crystal, case, theory, remark, result
ZrSi2-type LuGe2, "at the r2SCAN equilibrium geometry, lattice constants ordered c < a < b", r²SCAN+SOC, -, "product ρλ of resistivity and mean free path (constant mean free path, along a) 12.3 ×10⁻¹⁶ Ω m²; product ρλ of resistivity and mean free path (constant mean free path, along b) 23.2 ×10⁻¹⁶ Ω m²; product ρλ of resistivity and mean free path (constant mean free path, along c) 9.53 ×10⁻¹⁶ Ω m²; product ρλ of resistivity and mean free path (constant mean free path, from the conductivity's mean over directions) 13.1 ×10⁻¹⁶ Ω m²"
Si(100)-(2×1):H with one H bonded to each Si of every dimer, "band of the bend of SiH bonded to three Si (mixed with the symmetric Si-C stretch of CH3 bonded to Si; 3 modes per cell) at the reacting site after the step Si-H* + SiMe3Cl → Si-SiMe3* + HCl, in-plane cell area of 1.2 nm²", rev-vdW-DF2, the product may have lower forms, harmonic wavenumber (intensity-weighted mean) 586 cm-1
a free-standing (110) film of 4 cation layers cut from rutile (P42/mnm) GeO2, "at +2% biaxial strain, bare", r²SCAN+rVV10, not checked against measurements, "mean bond length in cation layer 1 (counted from the surface, mean of both faces) 1.893 Å; mean bond length in cation layer 2 (counted from the surface, mean of both faces) 1.908 Å"
Si-terminated hexagonal MoSi2(10-11) with adsorbed CH3, -, rev-vdW-DF2, this method missed its lab check, adsorption energy (negative if bound) -2.48 eV; formation energy (against CH4(g) and H2(g)) -0.02 eV
methylated a-SiO2 (SiOCH model) with 2.8 Si-CH3 and 1.4 OH per nm², "tricarbonyl(1,3-cyclohexadiene)ruthenium adsorbed on a full inhibitor layer of bis(dimethylamino)dimethylsilane (bound by SiMe2(NMe2)2 + H* → SiC4H12N* + C2H7N; 0.7 per nm²), A = 1.45 nm² per cell", ωB97M-V//r²SCAN+rVV10, not checked against measurements; one patch of a glass that a learned potential made; the slab may have a lower form, molecular adsorption energy (negative if bound) -0.70 eV
B at the Σ3 (111)[1-10] symmetric tilt grain boundary in bcc W, 1.44 solute atoms per nm², DFT (PBEsol), the same calculation in r2SCAN missed its lab check, segregation energy from its most stable site in bulk W (negative if bound) (most stable site) -3.51 eV
the reaction TaF5* + H* → TaF4* + HF* on Si-terminated TaSi2(10-12), -, r²SCAN+rVV10//rev-vdW-DF2, this method puts whole depositions too far uphill, reaction energy (each species adsorbed separately) 1.11 eV
clean Mo(110) vs. AlN(0001) with 75% of the top-layer Al atoms capped by NH2 and the other 25% by NH3, "initial uptake of MoOCl4 with no inhibitor, at 10 Pa precursor", transition-state theory on rev-vdW-DF2//r²SCAN+rVV10 (no better than guessing on published processes), "this method missed its lab check on sticking probabilities; first steps on ideal surfaces, not a film's selectivity; this approach missed its lab check on selectivity; uptake on Mo(110) may be too high", log10 of the uptake rate on Mo(110) over that on AlN (250 °C) 5.2; log10 of the uptake rate on Mo(110) over that on AlN (400 °C) 5.1; log10 of the uptake rate on Mo(110) over that on AlN (550 °C) 5.1
dissociation of CH3Cl* into CH3* and Cl* on the Si-terminated TiSi(210) surface (lattice parameters b < c < a), -, rev-vdW-DF2, this method missed its lab check, activation barrier from the adsorbed reactant 0.99 eV; energy of the transition state relative to the gas-phase reactant 0.26 eV
gaseous TaFCl3, name: trichlorofluorotantalum, ωB97M-V//ωB97X-D3(BJ), spin-contaminated, Ta 5d share of the extra electron's orbital in the relaxed anion 71 %; Ta 6s share of the extra electron's orbital in the relaxed anion 26 %; root-mean-square radius of the extra electron's orbital in the relaxed anion 1.6 Å
the gas-phase dissociative ionization e⁻ + TaHF2 → TaHF + F⁺ + 2 e⁻, -, PBE0-D3(BJ)//ωB97X-D3(BJ), not checked against measurements; a ground state's spin is unsure, thermochemical threshold energy at 0 K 24.22 eV
gas-phase dissociative ionization e⁻ + InMe(OEt) → InMe⁺ + OEt + 2 e⁻, -, r²SCAN-D4//ωB97X-D3(BJ), not checked against measurements; a structure keeps a stray imaginary mode, thermochemical threshold energy at 0 K 9.13 eV